Calculated properties

Task: estimate the r²SCAN result for InMn7O12 (#12).
Answer: magnetic moment 1.40 μB/atom

Task: estimate the r2SCAN+rVV10 result for CdNiCl4 (#12) (uniaxially strained by -2.4% along [010]).
Answer: magnetic moment 0.33 μB/atom

Q: What does PBE give for SiGe3 (P-6m2)?
A: The formation energy is 0.03 eV/atom.

Measurements on unstrained ZnO (zinc blende, F-43m) find a = 4.463 Å. Measurements on unstrained ZnO (zincite, P63mc) find a density of 5.6 g/cm³.
Q: What does PBE give for ZnO (#216) (-1.5% (111) biaxial strain)?
A: The lattice constant a is 4.585 Å, the density is 5.609 g/cm³, the mean distance to the nearest neighbour is 1.985 Å, the shortest distance from O to its first shell of neighbours is 1.985 Å, the longest distance from O to its first shell of neighbours is 1.988 Å and the strain normal to the (111) plane is 1.212 %.

Measurements on unstrained SiC (α, P63mc) find an electron mass of 0.6 m_e (averaged effective mass).
Q: What does GFN1-xTB (tight binding) give for 24R-SiC (R3m) (-1.5% biaxial strain in the (0001) plane)?
A: The electron effective mass is 0.58 m_e.

Q: What does EAM (force field) give for Co2Pd2Fe (#160)?
A: The shear modulus (Hill average) is 55.74 GPa, the Young's modulus (Hill average) is 151.0 GPa, the elastic constant C11 is 273.0 GPa, the elastic constant C12 is 136.6 GPa, the elastic constant C13 is 114.6 GPa and the elastic constant C33 is 277.6 GPa.

Measurements on WO3 (P21/c) find a bulk modulus of 27 GPa.
Q: What does r²SCAN give for h-WO3 (#191)?
A: The bulk modulus is 195 GPa.

Task: estimate the PBEsol result for GeSi5C5Sn (#6) (+2% (001) biaxial strain).
Answer: lattice constant a 5.862 Å, lattice constant b 3.204 Å, lattice constant c 8.176 Å, density 4.238 g/cm³, mean distance to the nearest neighbour 1.967 Å and shortest distance from Ge to its first shell of neighbours 2.222 Å

Task: estimate the LDA result for 3R-MoSSe (#160) (remark: doubtful: it includes the strain energy of another functional's geometry).
Answer: formation energy -0.90 eV/atom

Q: What does PET-MAD-S 1.6 (machine-learned potential) give for NbCrGe (P-62m) (+4.5% uniaxial strain along [0001])?
A: The energy relative to the unstrained cell is 17.89 meV/atom and the uniaxial stress, positive in tension is 8.184 GPa.

Q: What does PBE give for ErCoSi3 (#65)?
A: The volume is 16.1 Å³/atom.

Task: estimate the LDA result for Rb2O6IBr (#160) (+0.5% (10-10) biaxial strain).
Answer: volume 16.8 Å³/atom